Computed values

Within r2SCAN+rVV10, AlN(10-10), with one OH on each top Al and one H on each top N, after replacing 4.3 OH per nm² by Cl (0.93 nm² cell) (remark: the starting surface has a lower form) is found to have a q_Al from Bader analysis before modification, averaged over surface Al that will bond to 1 added Cl of 2.52 e, a ⟨q_Bader⟩ after modification, surface Al coordinated by 1 added Cl of 2.50 e, an avg. Al-N back bond length, surface before modification, intact bonds, surface Al with 1 added Cl of 1.893 Å and an average backbond length to N after the modification for surface Al bound to 1 of the added Cl (intact backbonds only) of 1.889 Å.
F-substituted m-ZrO2(-111), initially bare, with 6.8 O per nm² removed and 2 F added for each (1.33 nm² cell) was studied in r2SCAN+rVV10, where its q_Zr from Bader analysis before modification, averaged over surface Zr that will bond to 1 added F equals 2.68 e, its ⟨q_Bader⟩ after modification, surface Zr coordinated by 1 added F equals 2.70 e, its avg. Zr-O back bond length, surface before modification, intact bonds, surface Zr with 1 added F equals 2.156 Å and its average backbond length to O after the modification for surface Zr bound to 1 of the added F (intact backbonds only) equals 2.149 Å.
the clean (100) surface of MgO following HF adsorption to a coverage of 0.7 molecules/nm² (1.41 nm² cell) was studied in r2SCAN+rVV10, where its q_Mg from Bader analysis before modification, averaged over surface Mg that will bond to 1 added F equals 1.74 e, its ⟨q_Bader⟩ after modification, surface Mg coordinated by 1 added F equals 1.75 e, its avg. Mg-O back bond length, surface before modification, intact bonds, surface Mg with 1 added F equals 2.095 Å and its average backbond length to O after the modification for surface Mg bound to 1 of the added F (intact backbonds only) equals 2.184 Å.
GaN(0001) with 7.6 × 10¹⁴ HCl/cm² adsorbed on an initial termination of 75% Ga–OH and 25% Ga–H2O (1.05 nm² cell) was studied in r2SCAN+rVV10 (remark: a rebuilt layer, which a real surface needn't reach; the polar slab has an unscreened field; the starting surface has a lower form), where its q_N from Bader analysis before modification, averaged over surface N that will bond to 1 added H equals -1.66 e, its ⟨q_Bader⟩ after modification, surface N coordinated by 1 added H equals -1.47 e, its avg. N-Ga back bond length, surface before modification, intact bonds, surface N with 1 added H equals 1.938 Å and its average backbond length to Ga after the modification for surface N bound to 1 of the added H (intact backbonds only) equals 1.952 Å.
Within r2SCAN+rVV10, a restructured amorphous Al2O3 surface bearing OH groups following uptake of 1.8 HCl per nm² (1.11 nm² cell) (remark: a rebuilt layer, which a real surface needn't reach; one patch of a glass that a learned potential made) is found to have a q_Al from Bader analysis before modification, averaged over surface Al that will bond to 1 added Cl of 2.58 e, a ⟨q_Bader⟩ after modification, surface Al coordinated by 1 added Cl of 2.57 e, an avg. Al-O back bond length, surface before modification, intact bonds, surface Al with 1 added Cl of 1.855 Å and an average backbond length to O after the modification for surface Al bound to 1 of the added Cl (intact backbonds only) of 1.850 Å.
initially adsorbate-free anatase TiO2(101) with 7.8 × 10¹⁴ O atoms/cm² replaced, 2 F for each O (1.16 nm² cell) was studied in r2SCAN+rVV10 (remark: a rebuilt layer, which a real surface needn't reach), where its q_Ti from Bader analysis before modification, averaged over surface Ti that will bond to 2 added F equals 2.31 e, its ⟨q_Bader⟩ after modification, surface Ti coordinated by 2 added F equals 2.41 e, its avg. Ti-O back bond length, surface before modification, intact bonds, surface Ti with 2 added F equals 1.968 Å and its average backbond length to O after the modification for surface Ti bound to 2 of the added F (intact backbonds only) equals 1.959 Å.
rearranged F-containing amorphous HfO2 after adsorption of 5.0 HF/nm² (1.20 nm² cell) was studied in r2SCAN+rVV10 (remark: a rebuilt layer, which a real surface needn't reach; one patch of a glass that a learned potential made), where its mean Bader charge before the modification, lifted surface O bonded to 2 H of the added atoms equals -1.28 e, its mean net Bader charge after modification, lifted surface O atoms bonded to 2 added H atoms equals -1.23 e, its mean d(O–Hf) of intact back bonds before modification (lifted surface O bearing 2 added H) equals 1.955 Å and its average post-modification O–Hf bond distance over the unbroken backbonds of lifted surface O coordinated to 2 added H equals 2.208 Å.
Within r2SCAN+rVV10, initially clean TiN(100) after adsorption of 22.4 H atoms per nm² (0.71 nm² cell) (remark: a rebuilt layer, which a real surface needn't reach) is found to have a q_Ti from Bader analysis before modification, averaged over surface Ti that will bond to 1 added H of 1.80 e, a ⟨q_Bader⟩ after modification, surface Ti coordinated by 1 added H of 1.75 e, an avg. Ti-N back bond length, surface before modification, intact bonds, surface Ti with 1 added H of 2.103 Å and an average backbond length to N after the modification for surface Ti bound to 1 of the added H (intact backbonds only) of 2.110 Å.
Within r2SCAN+rVV10, initially bare β-Si3N4(10-10), after adsorbing 2.3 HF per nm² (1.32 nm² cell) (remark: a rebuilt layer, which a real surface needn't reach) is found to have a q_N from Bader analysis before modification, averaged over surface N that will bond to 1 added H of -2.28 e, a ⟨q_Bader⟩ after modification, surface N coordinated by 1 added H of -2.03 e, an avg. N-Si back bond length, surface before modification, intact bonds, surface N with 1 added H of 1.614 Å and an average backbond length to Si after the modification for surface N bound to 1 of the added H (intact backbonds only) of 1.692 Å.
Within r2SCAN+rVV10, initially bare Al(110), after adsorbing 1.1 H per nm² (0.90 nm² cell) is found to have a q_Al from Bader analysis before modification, averaged over surface Al that will bond to 1 added H of -0.07 e, a ⟨q_Bader⟩ after modification, surface Al coordinated by 1 added H of 0.84 e, a ⟨d(Al–Al)⟩ of the intact back bonds before modification for surface Al bonded to 1 of the added H atoms of 2.789 Å and an avg. Al-Al back bond length, modified surface, intact bonds, surface Al with 1 added H of 2.856 Å.
Within r2SCAN+rVV10, initially clean NiAl(110) after adsorption of 13.0 I atoms per nm² (0.92 nm² cell) (remark: a rebuilt layer, which a real surface needn't reach) is found to have a q_Ni from Bader analysis before modification, averaged over surface Ni that will bond to 1 added I of -1.81 e, a ⟨q_Bader⟩ after modification, surface Ni coordinated by 1 added I of -1.55 e, an avg. Ni-Al back bond length, surface before modification, intact bonds, surface Ni with 1 added I of 2.444 Å and an average backbond length to Al after the modification for surface Ni bound to 1 of the added I (intact backbonds only) of 2.439 Å.
Br/Mo(110) with 4.8 Br atoms nm⁻² adsorbed on the originally clean surface (0.84 nm² cell) was studied in r2SCAN+rVV10, where its q_Mo from Bader analysis before modification, averaged over surface Mo that will bond to 1 added Br equals -0.07 e, its ⟨q_Bader⟩ after modification, surface Mo coordinated by 1 added Br equals 0.12 e, its ⟨d(Mo–Mo)⟩ of the intact back bonds before modification for surface Mo bonded to 1 of the added Br atoms equals 2.695 Å and its avg. Mo-Mo back bond length, modified surface, intact bonds, surface Mo with 1 added Br equals 2.703 Å.